formula & space group & case & functional & lattice parameter along the a axis [angstrom] & cell length b [angstrom] & length of lattice vector c [angstrom] & calculated density [g/cm^3] & avg. NN distance r$_{NN}$ [angstrom] & shortest center-to-vertex distance in the C coordination polyhedron [angstrom] \\
\hline
C$_8$H$_7$ClO$_2$Ru & P-1 & at p = 2 GPa & HSE06+D3 & 6.386 & 7.318 & 9.095 & 2.285 & 1.222 & 1.075 \\